Relaxed structures from a DFT study of these cases:
- aniline adsorbed on Ge(100)-(2×1), with one H on each dimer atom
- the reaction aniline → NHPh* + H* (by N-H scission) on Ge(100)-(2×1), with one H on each dimer atom
- the reaction Ge-H* + aniline → Ge-NHPh* + H2 on Ge(100)-(2×1), with one H on each dimer atom

They can include metastable forms and reference structures, such as a clean host or a free molecule. Learned potentials proposed many of the starting structures, and made any amorphous part.

A slab (C6Ge56H31N), relaxed in r2SCAN+rVV10 with the first 32 atoms held:
94
Lattice="11.3135 0 0 0 11.3135 0 0 0 30" pbc="T T F"
H 3.677 0.848 6.007
H 9.331 0.846 6
H 4.808 1.98 6.007
H 10.467 1.982 6
H 0.846 3.674 6
H 6.505 3.677 6.007
H 1.982 4.811 6
H 7.637 4.808 6.007
H 3.674 6.503 6
H 9.334 6.505 6.007
H 4.811 7.639 6
H 10.465 7.637 6.007
H 0.848 9.334 6.007
H 6.503 9.331 6
H 1.98 10.465 6.007
H 7.639 10.467 6
Ge 2.828 0 6.937
Ge 8.485 0 6.937
Ge 0 2.828 6.937
Ge 5.657 2.828 6.937
Ge 2.828 5.657 6.937
Ge 8.485 5.657 6.937
Ge 0 8.485 6.937
Ge 5.657 8.485 6.937
Ge 1.414 1.414 8.352
Ge 7.071 1.414 8.352
Ge 4.243 4.243 8.352
Ge 9.899 4.243 8.352
Ge 1.414 7.071 8.352
Ge 7.071 7.071 8.352
Ge 4.243 9.899 8.352
Ge 9.899 9.899 8.352
Ge 11.291 0.025 9.756
Ge 8.508 2.807 9.758
Ge 2.804 2.851 9.757
Ge 0.021 5.634 9.759
Ge 5.637 5.679 9.758
Ge 2.851 8.463 9.757
Ge 8.464 8.504 9.758
Ge 5.678 11.291 9.758
Ge 4.238 1.413 11.083
Ge 7.075 4.245 11.085
Ge 9.897 7.067 11.087
Ge 1.414 9.903 11.079
Ge 9.904 1.42 11.254
Ge 1.412 4.239 11.256
Ge 4.242 7.068 11.251
Ge 7.072 9.897 11.252
Ge 2.825 0 12.448
Ge 5.654 2.831 12.437
Ge 0 8.49 12.437
Ge 8.493 5.647 12.458
Ge 8.49 0.002 12.703
Ge 11.312 2.832 12.727
Ge 2.825 5.657 12.711
Ge 5.658 8.479 12.709
Ge 1.493 1.33 14.013
Ge 6.992 1.497 13.983
Ge 4.326 4.163 14
Ge 9.83 4.33 14.034
Ge 7.155 6.988 14.002
Ge 1.324 7.153 13.991
Ge 9.978 9.817 13.995
Ge 4.161 9.973 13.996
Ge 5.142 0.518 15.244
Ge 3.38 2.281 15.246
Ge 7.948 3.354 15.254
Ge 6.188 5.125 15.262
Ge 10.786 6.209 15.274
Ge 9.015 7.958 15.258
Ge 2.301 9.003 15.256
Ge 0.535 10.767 15.256
H 5.518 0.152 16.691
H 3.041 2.634 16.707
H 8.278 2.936 16.697
H 5.809 5.496 16.708
H 11.19 5.896 16.712
H 8.636 8.346 16.698
H 2.672 8.627 16.701
H 0.157 11.122 16.71
H 0.867 2.176 17.483
N 11.309 2.68 17.532
H 10.518 2.069 17.659
H 2.134 4.11 18.176
C 0.005 3.83 18.31
C 1.2 4.52 18.545
H 9.192 3.842 18.634
C 10.124 4.372 18.798
C 1.191 5.731 19.22
H 2.127 6.252 19.385
C 10.126 5.586 19.469
C -0.001 6.282 19.68
H 9.189 5.991 19.832
H 11.308 7.23 20.202

A slab (C6Ge56H31N), relaxed in r2SCAN+rVV10 with the first 32 atoms held:
94
Lattice="11.3135 0 0 0 11.3135 0 0 0 30" pbc="T T F"
H 3.677 0.848 6.007
H 9.331 0.846 6
H 4.808 1.98 6.007
H 10.467 1.982 6
H 0.846 3.674 6
H 6.505 3.677 6.007
H 1.982 4.811 6
H 7.637 4.808 6.007
H 3.674 6.503 6
H 9.334 6.505 6.007
H 4.811 7.639 6
H 10.465 7.637 6.007
H 0.848 9.334 6.007
H 6.503 9.331 6
H 1.98 10.465 6.007
H 7.639 10.467 6
Ge 2.828 0 6.937
Ge 8.485 0 6.937
Ge 0 2.828 6.937
Ge 5.657 2.828 6.937
Ge 2.828 5.657 6.937
Ge 8.485 5.657 6.937
Ge 0 8.485 6.937
Ge 5.657 8.485 6.937
Ge 1.414 1.414 8.352
Ge 7.071 1.414 8.352
Ge 4.243 4.243 8.352
Ge 9.899 4.243 8.352
Ge 1.414 7.071 8.352
Ge 7.071 7.071 8.352
Ge 4.243 9.899 8.352
Ge 9.899 9.899 8.352
Ge 11.292 0.022 9.758
Ge 8.506 2.809 9.758
Ge 2.806 2.851 9.757
Ge 0.02 5.635 9.758
Ge 5.635 5.68 9.759
Ge 2.853 8.463 9.757
Ge 8.462 8.506 9.759
Ge 5.679 11.288 9.757
Ge 4.243 1.411 11.08
Ge 7.073 4.246 11.088
Ge 9.894 7.068 11.086
Ge 1.418 9.9 11.081
Ge 9.899 1.417 11.251
Ge 1.415 4.246 11.251
Ge 4.246 7.074 11.257
Ge 7.066 9.893 11.255
Ge 2.831 0 12.447
Ge 5.657 2.824 12.438
Ge 0.004 8.482 12.436
Ge 8.476 5.667 12.459
Ge 11.312 2.834 12.709
Ge 2.833 5.656 12.711
Ge 5.658 8.48 12.728
Ge 8.481 11.312 12.702
Ge 1.496 1.34 13.996
Ge 6.993 1.496 13.996
Ge 4.333 4.161 13.993
Ge 9.815 4.326 14.002
Ge 7.14 6.984 14.037
Ge 1.332 7.15 13.999
Ge 9.98 9.817 13.981
Ge 4.162 9.983 14.011
Ge 2.276 9.032 15.246
Ge 0.516 10.795 15.244
Ge 5.122 0.545 15.255
Ge 3.356 2.309 15.256
Ge 7.955 3.356 15.26
Ge 6.184 5.105 15.278
Ge 10.783 6.189 15.261
Ge 9.025 7.96 15.251
H 5.498 0.186 16.708
H 2.985 2.684 16.701
H 8.337 2.966 16.698
H 5.782 5.418 16.718
H 11.163 5.821 16.707
H 8.702 8.382 16.695
H 2.616 8.679 16.707
H 0.137 11.16 16.69
N 5.674 8.584 17.445
H 4.804 9.091 17.384
H 6.467 9.2 17.529
H 3.541 7.201 18.199
C 5.67 7.487 18.297
C 4.477 6.816 18.589
H 7.8 7.489 18.599
C 6.869 6.976 18.808
C 4.491 5.654 19.346
H 3.556 5.148 19.555
C 6.872 5.811 19.561
C 5.687 5.135 19.832
H 7.813 5.429 19.94
H 5.693 4.227 20.421

A slab (C6Ge56H31N), relaxed in r2SCAN+rVV10 with the first 32 atoms held:
94
Lattice="11.3135 0 0 0 11.3135 0 0 0 30" pbc="T T F"
H 3.677 0.848 6.007
H 9.331 0.846 6
H 4.808 1.98 6.007
H 10.467 1.982 6
H 0.846 3.674 6
H 6.505 3.677 6.007
H 1.982 4.811 6
H 7.637 4.808 6.007
H 3.674 6.503 6
H 9.334 6.505 6.007
H 4.811 7.639 6
H 10.465 7.637 6.007
H 0.848 9.334 6.007
H 6.503 9.331 6
H 1.98 10.465 6.007
H 7.639 10.467 6
Ge 2.828 0 6.937
Ge 8.485 0 6.937
Ge 0 2.828 6.937
Ge 5.657 2.828 6.937
Ge 2.828 5.657 6.937
Ge 8.485 5.657 6.937
Ge 0 8.485 6.937
Ge 5.657 8.485 6.937
Ge 1.414 1.414 8.352
Ge 7.071 1.414 8.352
Ge 4.243 4.243 8.352
Ge 9.899 4.243 8.352
Ge 1.414 7.071 8.352
Ge 7.071 7.071 8.352
Ge 4.243 9.899 8.352
Ge 9.899 9.899 8.352
Ge 11.291 0.021 9.757
Ge 8.507 2.806 9.758
Ge 2.807 2.852 9.757
Ge 0.023 5.635 9.759
Ge 5.632 5.679 9.756
Ge 2.85 8.463 9.758
Ge 8.465 8.507 9.758
Ge 5.68 11.291 9.759
Ge 4.243 1.416 11.083
Ge 7.068 4.243 11.079
Ge 9.901 7.072 11.085
Ge 1.413 9.898 11.084
Ge 9.901 1.413 11.252
Ge 1.416 4.242 11.254
Ge 4.241 7.069 11.253
Ge 7.074 9.899 11.253
Ge 2.826 0.003 12.441
Ge 5.659 2.829 12.445
Ge 8.48 5.657 12.437
Ge 0.005 8.482 12.451
Ge 11.311 2.829 12.711
Ge 2.827 5.658 12.717
Ge 5.658 8.482 12.709
Ge 8.49 11.312 12.714
Ge 1.493 1.33 14.002
Ge 6.995 1.498 14.002
Ge 4.329 4.164 14.004
Ge 9.817 4.331 13.989
Ge 7.157 6.992 14
Ge 1.325 7.143 14.014
Ge 9.982 9.812 14.007
Ge 4.162 9.982 13.989
Ge 3.368 2.287 15.248
Ge 5.133 0.523 15.253
Ge 7.965 3.36 15.259
Ge 6.199 5.124 15.259
Ge 10.774 6.177 15.267
Ge 9.021 7.947 15.265
Ge 2.302 9.016 15.25
Ge 0.533 10.779 15.265
H 5.5 0.147 16.699
H 3.004 2.652 16.701
H 8.344 2.987 16.702
H 5.829 5.502 16.706
H 11.128 5.764 16.692
H 8.636 8.326 16.706
H 2.712 8.663 16.692
H 0.164 11.155 16.712
H 3.389 4.872 17.515
H 3.438 6.546 17.632
N 3.106 5.686 18.038
H 1.571 3.555 18.399
C 1.795 5.693 18.488
C 1.09 4.494 18.652
H 1.705 7.828 18.733
C 1.164 6.894 18.836
C 11.1 4.504 19.126
H 10.571 3.565 19.239
C 11.173 6.892 19.308
C 10.469 5.701 19.451
H 10.703 7.834 19.565
H 9.45 5.704 19.819

A slab (C6Ge56H31N), relaxed in r2SCAN+rVV10 with the first 32 atoms held:
94
Lattice="11.3135 0 0 0 11.3135 0 0 0 30" pbc="T T F"
H 3.677 0.848 6.007
H 9.331 0.846 6
H 4.808 1.98 6.007
H 10.467 1.982 6
H 0.846 3.674 6
H 6.505 3.677 6.007
H 1.982 4.811 6
H 7.637 4.808 6.007
H 3.674 6.503 6
H 9.334 6.505 6.007
H 4.811 7.639 6
H 10.465 7.637 6.007
H 0.848 9.334 6.007
H 6.503 9.331 6
H 1.98 10.465 6.007
H 7.639 10.467 6
Ge 2.828 0 6.937
Ge 8.485 0 6.937
Ge 0 2.828 6.937
Ge 5.657 2.828 6.937
Ge 2.828 5.657 6.937
Ge 8.485 5.657 6.937
Ge 0 8.485 6.937
Ge 5.657 8.485 6.937
Ge 1.414 1.414 8.352
Ge 7.071 1.414 8.352
Ge 4.243 4.243 8.352
Ge 9.899 4.243 8.352
Ge 1.414 7.071 8.352
Ge 7.071 7.071 8.352
Ge 4.243 9.899 8.352
Ge 9.899 9.899 8.352
Ge 11.291 0.022 9.758
Ge 8.507 2.808 9.757
Ge 2.806 2.851 9.759
Ge 0.02 5.635 9.758
Ge 5.635 5.679 9.758
Ge 2.853 8.463 9.756
Ge 8.463 8.507 9.759
Ge 5.679 11.29 9.758
Ge 4.242 1.411 11.083
Ge 7.073 4.245 11.085
Ge 9.897 7.07 11.086
Ge 1.417 9.898 11.08
Ge 9.898 1.415 11.252
Ge 1.411 4.243 11.253
Ge 4.244 7.073 11.254
Ge 7.07 9.9 11.255
Ge 2.825 0 12.446
Ge 5.659 2.825 12.44
Ge 0.004 8.485 12.439
Ge 8.481 5.66 12.453
Ge 11.308 2.83 12.714
Ge 2.826 5.66 12.708
Ge 5.659 8.484 12.718
Ge 8.487 11.312 12.712
Ge 1.489 1.33 14.002
Ge 6.992 1.499 14.002
Ge 4.323 4.16 13.988
Ge 9.816 4.329 14.009
Ge 7.16 7 14.018
Ge 1.328 7.15 14.001
Ge 9.982 9.81 13.992
Ge 4.156 9.978 14.005
Ge 5.116 0.543 15.248
Ge 3.351 2.306 15.253
Ge 7.952 3.362 15.267
Ge 6.182 5.124 15.25
Ge 10.779 6.194 15.267
Ge 9.027 7.963 15.272
Ge 2.285 9.017 15.261
Ge 0.52 10.782 15.261
H 5.479 0.183 16.703
H 2.986 2.681 16.699
H 8.318 2.987 16.714
H 5.77 5.474 16.693
H 11.161 5.817 16.709
H 8.679 8.373 16.7
H 2.654 8.641 16.708
H 0.144 11.155 16.704
H 5.12 9.295 17.431
H 5.045 7.621 17.549
N 5.374 8.478 17.965
H 6.924 10.589 18.376
C 6.667 8.455 18.462
C 7.382 9.645 18.649
H 6.719 6.32 18.716
C 7.268 7.247 18.836
C 8.667 9.618 19.17
H 9.204 10.551 19.3
C 8.555 7.232 19.353
C 9.27 8.414 19.521
H 9.002 6.285 19.631
H 10.273 8.398 19.926

A slab (C6Ge56H31N), relaxed in r2SCAN+rVV10 with the first 32 atoms held:
94
Lattice="11.3135 0 0 0 11.3135 0 0 0 30" pbc="T T F"
H 3.677 0.848 6.007
H 9.331 0.846 6
H 4.808 1.98 6.007
H 10.467 1.982 6
H 0.846 3.674 6
H 6.505 3.677 6.007
H 1.982 4.811 6
H 7.637 4.808 6.007
H 3.674 6.503 6
H 9.334 6.505 6.007
H 4.811 7.639 6
H 10.465 7.637 6.007
H 0.848 9.334 6.007
H 6.503 9.331 6
H 1.98 10.465 6.007
H 7.639 10.467 6
Ge 2.828 0 6.937
Ge 8.485 0 6.937
Ge 0 2.828 6.937
Ge 5.657 2.828 6.937
Ge 2.828 5.657 6.937
Ge 8.485 5.657 6.937
Ge 0 8.485 6.937
Ge 5.657 8.485 6.937
Ge 1.414 1.414 8.352
Ge 7.071 1.414 8.352
Ge 4.243 4.243 8.352
Ge 9.899 4.243 8.352
Ge 1.414 7.071 8.352
Ge 7.071 7.071 8.352
Ge 4.243 9.899 8.352
Ge 9.899 9.899 8.352
Ge 11.291 0.024 9.758
Ge 8.508 2.808 9.758
Ge 2.804 2.85 9.757
Ge 0.02 5.635 9.757
Ge 5.636 5.679 9.759
Ge 2.852 8.464 9.757
Ge 8.463 8.507 9.759
Ge 5.679 11.289 9.756
Ge 4.241 1.41 11.077
Ge 7.073 4.244 11.085
Ge 9.898 7.069 11.085
Ge 1.416 9.901 11.081
Ge 9.899 1.416 11.255
Ge 1.409 4.242 11.253
Ge 4.245 7.072 11.253
Ge 7.071 9.9 11.255
Ge 2.829 0.001 12.445
Ge 5.656 2.822 12.434
Ge 0.002 8.486 12.439
Ge 8.485 5.659 12.454
Ge 8.484 0.003 12.713
Ge 11.309 2.83 12.72
Ge 2.828 5.655 12.704
Ge 5.66 8.486 12.717
Ge 1.498 1.333 14.004
Ge 6.989 1.504 14
Ge 4.327 4.158 13.981
Ge 9.81 4.324 14.018
Ge 7.147 6.984 14.014
Ge 1.335 7.153 13.993
Ge 9.983 9.817 13.995
Ge 4.162 9.984 14.003
Ge 5.125 0.538 15.258
Ge 3.362 2.306 15.255
Ge 7.933 3.371 15.271
Ge 6.16 5.129 15.265
Ge 10.79 6.192 15.261
Ge 9.021 7.955 15.258
Ge 2.299 9.013 15.257
Ge 0.533 10.779 15.257
H 5.503 0.161 16.703
H 2.988 2.691 16.698
H 8.319 2.949 16.699
H 5.707 5.516 16.673
H 11.209 5.83 16.699
H 8.665 8.366 16.7
H 2.674 8.631 16.701
H 0.152 11.153 16.701
N 8.695 5.61 18.249
H 9.208 6.471 18.345
H 9.254 4.8 18.467
H 7.184 7.748 18.647
C 7.404 5.612 18.761
C 6.692 6.811 18.882
H 7.302 3.475 18.99
C 6.758 4.41 19.072
C 5.36 6.799 19.268
H 4.823 7.737 19.345
C 5.425 4.41 19.453
C 4.711 5.6 19.547
H 4.939 3.468 19.678
H 3.669 5.595 19.841

A slab (C6Ge56H31N), relaxed in r2SCAN+rVV10 with the first 32 atoms held:
94
Lattice="11.3135 0 0 0 11.3135 0 0 0 30" pbc="T T F"
H 3.677 0.848 6.007
H 9.331 0.846 6
H 4.808 1.98 6.007
H 10.467 1.982 6
H 0.846 3.674 6
H 6.505 3.677 6.007
H 1.982 4.811 6
H 7.637 4.808 6.007
H 3.674 6.503 6
H 9.334 6.505 6.007
H 4.811 7.639 6
H 10.465 7.637 6.007
H 0.848 9.334 6.007
H 6.503 9.331 6
H 1.98 10.465 6.007
H 7.639 10.467 6
Ge 2.828 0 6.937
Ge 8.485 0 6.937
Ge 0 2.828 6.937
Ge 5.657 2.828 6.937
Ge 2.828 5.657 6.937
Ge 8.485 5.657 6.937
Ge 0 8.485 6.937
Ge 5.657 8.485 6.937
Ge 1.414 1.414 8.352
Ge 7.071 1.414 8.352
Ge 4.243 4.243 8.352
Ge 9.899 4.243 8.352
Ge 1.414 7.071 8.352
Ge 7.071 7.071 8.352
Ge 4.243 9.899 8.352
Ge 9.899 9.899 8.352
Ge 11.292 0.023 9.757
Ge 8.508 2.806 9.759
Ge 2.804 2.851 9.756
Ge 0.022 5.634 9.759
Ge 5.637 5.679 9.758
Ge 2.851 8.463 9.759
Ge 8.463 8.505 9.758
Ge 5.679 11.291 9.758
Ge 4.238 1.413 11.08
Ge 7.074 4.244 11.084
Ge 9.899 7.07 11.085
Ge 1.415 9.903 11.082
Ge 9.902 1.415 11.255
Ge 1.414 4.242 11.255
Ge 4.245 7.07 11.254
Ge 7.071 9.897 11.253
Ge 2.827 0 12.448
Ge 5.651 2.831 12.435
Ge 0 8.49 12.441
Ge 8.491 5.652 12.452
Ge 0.003 2.826 12.718
Ge 2.829 5.658 12.71
Ge 5.658 8.484 12.716
Ge 8.488 11.31 12.709
Ge 1.5 1.333 14.01
Ge 6.98 1.49 13.982
Ge 4.321 4.157 13.998
Ge 9.829 4.326 14.014
Ge 7.159 6.988 14.006
Ge 1.331 7.156 13.991
Ge 9.984 9.817 14.005
Ge 4.159 9.98 14.005
Ge 7.944 3.352 15.233
Ge 5.126 0.533 15.257
Ge 3.364 2.299 15.266
Ge 6.186 5.124 15.255
Ge 10.802 6.186 15.268
Ge 9.03 7.945 15.263
Ge 2.296 9.011 15.261
Ge 0.534 10.781 15.265
H 5.519 0.156 16.697
H 2.995 2.688 16.705
H 8.28 2.935 16.678
H 5.822 5.488 16.707
H 11.223 5.826 16.698
H 8.649 8.325 16.708
H 2.672 8.627 16.702
H 0.151 11.154 16.708
H 8.542 4.52 18.123
H 10.034 2.618 18.162
H 1.04 1.846 18.417
C 10.791 3.296 18.538
C 0.787 2.865 18.688
H 8.989 6.034 18.7
N 9.122 5.037 18.765
C 10.435 4.608 18.876
C 1.769 3.719 19.178
H 2.788 3.375 19.298
C 0.112 5.465 19.372
C 1.417 5.02 19.521
H 11.162 6.482 19.641
H 2.167 5.701 19.908

A slab (C6Ge56H31N), relaxed in r2SCAN+rVV10 with the first 32 atoms held:
94
Lattice="11.3135 0 0 0 11.3135 0 0 0 30" pbc="T T F"
H 3.677 0.848 6.007
H 9.331 0.846 6
H 4.808 1.98 6.007
H 10.467 1.982 6
H 0.846 3.674 6
H 6.505 3.677 6.007
H 1.982 4.811 6
H 7.637 4.808 6.007
H 3.674 6.503 6
H 9.334 6.505 6.007
H 4.811 7.639 6
H 10.465 7.637 6.007
H 0.848 9.334 6.007
H 6.503 9.331 6
H 1.98 10.465 6.007
H 7.639 10.467 6
Ge 2.828 0 6.937
Ge 8.485 0 6.937
Ge 0 2.828 6.937
Ge 5.657 2.828 6.937
Ge 2.828 5.657 6.937
Ge 8.485 5.657 6.937
Ge 0 8.485 6.937
Ge 5.657 8.485 6.937
Ge 1.414 1.414 8.352
Ge 7.071 1.414 8.352
Ge 4.243 4.243 8.352
Ge 9.899 4.243 8.352
Ge 1.414 7.071 8.352
Ge 7.071 7.071 8.352
Ge 4.243 9.899 8.352
Ge 9.899 9.899 8.352
Ge 11.301 -0.001 9.755
Ge 8.499 2.827 9.757
Ge 2.803 2.854 9.758
Ge 0.027 5.63 9.761
Ge 5.658 5.67 9.757
Ge 2.831 8.47 9.757
Ge 8.459 8.51 9.762
Ge 5.678 11.291 9.757
Ge 4.241 1.416 11.079
Ge 7.102 4.272 11.134
Ge 9.898 7.067 11.082
Ge 1.387 9.871 11.132
Ge 9.9 1.411 11.195
Ge 4.245 7.071 11.201
Ge 1.414 4.24 11.264
Ge 7.066 9.902 11.259
Ge 5.656 2.836 12.44
Ge 2.825 11.311 12.444
Ge 8.539 5.694 12.526
Ge 11.263 8.444 12.515
Ge 8.493 0.042 12.672
Ge 11.289 2.791 12.674
Ge 2.862 5.678 12.68
Ge 5.623 8.47 12.679
Ge 1.494 1.337 13.989
Ge 6.995 1.512 13.987
Ge 4.33 4.17 13.996
Ge 9.844 4.265 14.027
Ge 7.105 7.012 14.007
Ge 1.391 7.157 14.014
Ge 9.952 9.877 13.999
Ge 4.163 9.983 13.994
Ge 5.137 0.533 15.243
Ge 3.367 2.296 15.244
Ge 7.952 3.35 15.287
Ge 6.191 5.122 15.275
Ge 0.259 5.438 15.312
Ge 8.394 8.581 15.348
Ge 2.305 9.04 15.28
Ge 0.527 10.799 15.264
H 1.351 4.368 15.512
H 7.407 9.569 15.991
H 9.101 7.885 16.518
H 5.511 0.158 16.687
H 2.995 2.661 16.693
H 8.276 2.927 16.723
H 5.803 5.498 16.716
H 2.68 8.665 16.723
H 0.152 11.18 16.708
N 11.071 5.92 17.043
H 10.61 6.822 17.075
H 0.485 3.388 17.423
C 10.396 4.975 17.823
C 10.886 3.666 17.938
H 8.841 6.325 18.446
C 9.232 5.316 18.525
C 10.224 2.735 18.724
H 10.623 1.729 18.799
C 8.582 4.378 19.314
C 9.066 3.078 19.414
H 7.683 4.665 19.847
H 8.552 2.346 20.024

A slab (C6Ge56H29N), relaxed in r2SCAN+rVV10 with the first 32 atoms held:
92
Lattice="11.3135 0 0 0 11.3135 0 0 0 30" pbc="T T F"
H 3.677 0.848 6.007
H 9.331 0.846 6
H 4.808 1.98 6.007
H 10.467 1.982 6
H 0.846 3.674 6
H 6.505 3.677 6.007
H 1.982 4.811 6
H 7.637 4.808 6.007
H 3.674 6.503 6
H 9.334 6.505 6.007
H 4.811 7.639 6
H 10.465 7.637 6.007
H 0.848 9.334 6.007
H 6.503 9.331 6
H 1.98 10.465 6.007
H 7.639 10.467 6
Ge 2.828 0 6.937
Ge 8.485 0 6.937
Ge 0 2.828 6.937
Ge 5.657 2.828 6.937
Ge 2.828 5.657 6.937
Ge 8.485 5.657 6.937
Ge 0 8.485 6.937
Ge 5.657 8.485 6.937
Ge 1.414 1.414 8.352
Ge 7.071 1.414 8.352
Ge 4.243 4.243 8.352
Ge 9.899 4.243 8.352
Ge 1.414 7.071 8.352
Ge 7.071 7.071 8.352
Ge 4.243 9.899 8.352
Ge 9.899 9.899 8.352
Ge 11.295 0.02 9.758
Ge 2.809 2.849 9.755
Ge 8.506 2.808 9.76
Ge 0.022 5.635 9.757
Ge 5.634 5.682 9.76
Ge 2.851 8.463 9.761
Ge 8.46 8.503 9.753
Ge 5.676 11.293 9.759
Ge 4.242 1.419 11.089
Ge 7.071 4.249 11.086
Ge 9.894 7.07 11.08
Ge 1.418 9.9 11.089
Ge 9.902 1.413 11.249
Ge 1.425 4.247 11.246
Ge 7.062 9.885 11.245
Ge 4.244 7.074 11.261
Ge 11.306 8.484 12.439
Ge 5.649 2.846 12.45
Ge 8.481 5.665 12.453
Ge 2.838 11.309 12.456
Ge 0.016 2.831 12.696
Ge 2.831 5.66 12.721
Ge 5.654 8.483 12.732
Ge 8.484 11.29 12.686
Ge 1.499 1.338 13.995
Ge 6.987 1.464 13.955
Ge 4.321 4.171 14.039
Ge 9.844 4.328 13.982
Ge 7.161 7.001 14.032
Ge 1.321 7.156 13.996
Ge 9.97 9.81 13.995
Ge 4.157 9.978 14.037
Ge 8.005 3.287 15.192
Ge 0.506 10.803 15.243
Ge 5.135 0.55 15.259
Ge 3.355 2.295 15.27
Ge 6.269 5.066 15.258
Ge 10.781 6.19 15.269
Ge 9.021 7.962 15.289
Ge 2.252 9.03 15.259
H 4.71 7.415 16.302
H 5.563 0.242 16.701
H 2.975 2.655 16.715
H 8.344 2.942 16.658
H 11.172 5.798 16.704
H 8.647 8.349 16.727
H 2.561 8.645 16.713
H 0.13 11.177 16.688
N 6.13 5.323 17.104
C 5.298 7.597 17.197
H 4.619 9.608 17.419
H 6.699 4.66 17.612
C 6.077 6.562 17.726
C 5.245 8.828 17.833
C 6.791 6.799 18.91
C 5.963 9.063 18.999
H 7.4 6.004 19.329
C 6.731 8.034 19.535
H 5.915 10.028 19.488
H 7.294 8.194 20.447
